Simulation summary

We ran PBE0-D3(BJ) on gaseous AsH2(NMe2) and found that its r_min(As–H), centre to ligand is 1.521 angstrom, its d_max(As-H), center to ligand is 1.542 angstrom, its distance from the central As to the ligand N atom is 1.851 angstrom, its IAO partial charge of the central As atom is 0.36 e and its QTAIM atomic charge q(As) at the central atom is 1.05 e.